Computed values

reconstructed amorphous SiO₂ with F, one impact of a neutral 25 eV Ar atom, incident along the normal, aimed at a point 0.1 Å from the highest Si atom, on a line that passes 0.89 Å from F 0.8 Å above the top and 0.10 Å from Si 0.4 Å below the top, slab at 0 K | RPBE on r2SCAN geometries (remark: not checked against measurements; one trajectory, not a mean; a learned potential made the glass) | residual energy change ΔE (relaxed slab and departed species at rest minus unperturbed slab and free projectile) 3.19 eV
Si(111)–CH₃, one impact of a neutral 25 eV Ar atom, incident along the normal, aimed at a point 0.1 Å from the highest Si atom, on a line that passes 0.96 Å from H 2.3 Å above the top and 0.99 Å from H 2.3 Å above the top, slab at 0 K | r²SCAN (remark: not checked against measurements; a longer run might end differently; one trajectory, not a mean) | residual energy change ΔE (relaxed slab and departed species at rest minus unperturbed slab and free projectile) 6.19 eV
fluorinated monoclinic HfO2(-111), with 18.3 F per nm², one impact of a neutral 50 eV Xe atom, incident along the normal, on a line that passes 1.14 Å from F 1.0 Å above the top and 1.30 Å from Hf 0.5 Å below the top, slab at 0 K | r²SCAN (remark: not checked against measurements; one trajectory, not a mean) | residual energy change ΔE (relaxed slab and departed species at rest minus unperturbed slab and free projectile) 3.53 eV